First-principles data

r2SCANh run on Ag40AlSb7S32 (No. 8) finished: calculated band gap = 1.57 eV
r2SCAN run on Lu2MgNi9 (10-11) (No. 160) finished: surface energy σ = 2.06 J m-2
r2SCAN run on Pd14AgSn (No. 123), H in an interstitial position (H_i) finished: binding energy Eb of one inserted H atom = 0.18 eV, volume change on inserting one H atom = 4.0 Å^3, change in the cell's net magnetic moment due to a single hydrogen interstitial = 0.00 μB
r2SCAN run on CeTi4N6 (No. 63), neutral N-site vacancy (VN) finished: vacancy-induced change in total magnetic moment = 0.00 μB
r2SCAN+U run on Na2MnO3 (No. 12) finished: elastic shear modulus = 77 GPa, elastic modulus = 189 GPa
r2SCAN+rVV10 run on Er4GeSe3 (I4/mmm) finished: elastic shear modulus = 56 GPa, elastic modulus = 138 GPa
r2SCAN run on BaLaCuS3 (No. 63) finished: elastic shear modulus = 15 GPa, elastic modulus = 42 GPa
r2SCAN+rVV10 run on Ba8AuBi5 (I-4) finished: elastic shear modulus = 15 GPa, elastic modulus = 39 GPa
r2SCAN run on stannite-type Cu2ZnGeSe4 (110) finished: surface energy σ = 0.48 J m-2
r2SCAN run on Co2AlB2 (Cmmm) finished: total magnetic moment per atom = 0.00 Bohr magnetons per atom
r2SCAN run on Zn2GeON2 (No. 186), neutral N-site vacancy (VN) finished: vacancy-induced change in total magnetic moment = 1 μB
r2SCAN run on Ba8Bi15SbO48 (P312) finished: total magnetic moment per atom = 0.00 Bohr magnetons per atom
r2SCAN run on B2 NiSi (Pm-3m) finished: calculated density = 6.57 g cm⁻³, energy above the lowest-energy combination of other phases = 240 meV/atom, cohesive energy Ec = 4.88 eV/atom, DOS at the Fermi level = 0.21 per eV per atom; vs experiment: NiSi (orthorhombic, Pnma): density = 5.97 g/cm³ (calculated from X-ray lattice constants)
HSE06 run on GdB2O4(OH) (P21) finished: calculated minimum direct energy gap = 6.82 eV
r2SCAN run on Hg3SbO4(BO3) (No. 33) finished: ε∞ (r2SCAN) = 4.72
r2SCAN run on Hf4NiGe4 (C2/m), (20-1) surface, no spin finished: surface energy σ = 1.42 J m-2
HSE06 run on ordered LaIn0.125Ga0.875O3 (No. 2) finished: mean atomic volume = 12.1 Å3/atom
r2SCANh run on Ba8PbSn7O16 (P1) finished: calculated band gap = 2.35 eV
r2SCANh run on Cu16In8Al7AsSe16S16 (No. 1) finished: calculated band gap = 1.48 eV
r2SCAN run on CuZnF5 (No. 14) finished: total magnetic moment per atom = 0.00 Bohr magnetons per atom
r2SCAN run on Y3Au3Bi4 (No. 220) finished: total magnetic moment per atom = 0.00 Bohr magnetons per atom
r2SCAN+rVV10 run on LiPrP (P63/mmc) finished: calculated density = 4.96 g cm⁻³, energy above the lowest-energy combination of other phases = 15 meV/atom, DOS at the Fermi level = 0.38 per eV per atom
r2SCAN+rVV10 run on Ag3InI6 (P21) finished: total magnetic moment per atom = 0.00 Bohr magnetons per atom
r2SCAN run on MnPdGe (No. 189) finished: calculated density = 8.42 g cm⁻³, energy above the lowest-energy combination of other phases = -23 meV/atom, cohesive energy Ec = 4.14 eV/atom, DOS at the Fermi level = 0.41 per eV per atom
r2SCAN run on Mg2VN3 (No. 15) finished: mean atomic volume = 9.4 Å3/atom
r2SCAN run on pseudowollastonite-type SrGeO3 (10-1) (No. 15) finished: electron affinity (semilocal DFT) = 3.15 eV, semilocal ionization energy = 7.28 eV
HSE06+D3 run on CaPbI4 (No. 12) finished: enthalpy of formation = -1.25 eV/atom
r2SCAN run on defect chalcopyrite HgGa2S4 (101) finished: surface energy σ = 0.45 J m-2
r2SCAN+rVV10 run on CuCd2InS4 (I-42m) finished: enthalpy of formation = -0.70 eV/atom
r2SCAN run on ordered Mg0.75Zn0.25Se (010) (No. 31) finished: r2SCAN E_ads(H2, molecular) = -0.15 eV
r2SCAN run on LaCo2Ge2 (105) (No. 139) finished: WF = 3.40 eV
r2SCAN run on Sc8ZrN6 (No. 148), S in an interstitial position (S_i) finished: binding energy Eb of one inserted S atom = 3.92 eV, volume change on inserting one S atom = 13.3 Å^3, change in the cell's net magnetic moment due to a single sulfur interstitial = 0.00 μB